First-principles data

1. SiH<sub>2</sub>Cl<sub>2</sub>* → SiHCl<sub>2</sub>* + H* on Si/Ti-terminated Ti<sub>5</sub>Si<sub>3</sub>(0001): harmonic transition-state theory on RPBE//rev-vdW-DF2 (remark: the saddle has no imaginary mode on a rigid slab; its magnetic state may differ from rev-vdW-DF2's; the program warned about an electronic state; it probably has a faster way to split) common logarithm of the reaction probability per molecule striking the surface from the gas at 300 °C 0.0